crystal	space group	system	method	remark	result
SnSiGe2S4Se4	Pm	neutral vacant S site (VS) (next to 2 Ge and 1 Sn), 24-atom supercell	r2SCAN+D3(BJ)	doubtful	density of states within about 0.4 eV of the Fermi level 0.105 states/eV per atom
HfNbTa6Si8	Amm2	-	DFT-PBE	-	density of states within about 0.4 eV of the Fermi level 0.431 states/eV per atom; energy of mixing from NbTa3Si4 and HfTa3Si4 in the Pmm2 structure 1.338 meV/atom
β-CuPd	-	-	DFT-PBE	doubtful	density of states within about 0.4 eV of the Fermi level 0.645 states/eV per atom
PtPdSi2 (platinum palladium silicide)	P2_1/m	Au on the Pd site (AuPd), ε_biaxial = -3%, strain plane (010) in the ordered-cell basis, doping level 1/8	DFT-r2SCAN	-	density of states within about 0.4 eV of the Fermi level 0.227 states/eV per atom
CsCl-type YCu	-	neutral Cu-on-Y antisite (CuY), 32-atom supercell	DFT-PBEsol	-	density of states within about 0.4 eV of the Fermi level 0.707 states/eV per atom
NiRh2Te4 (nickel rhodium telluride)	Cm	-	LAK	-	density of states within about 0.4 eV of the Fermi level 0.529 states/eV per atom
PtCuAl4 intermetallic	I422	In on the Al site (InAl), 25% In doping	DFT-PBE	-	density of states within about 0.4 eV of the Fermi level 0.378 states/eV per atom
La3Si2 (lanthanum silicide)	P4/mbm	-	DFT (LDA)	-	density of states within about 0.4 eV of the Fermi level 1.007 states/eV per atom